* BaZn2ThO5 (space group P4/mmm): r²SCAN calculated electronic band gap 1.91 eV